First-principles data

Crystal; Symmetry; Case; Functional; Calculated band gap [eV]
In5Ga2P5As2; R3m; +1.5% biaxial strain in the (0001) plane; HSE; 0.8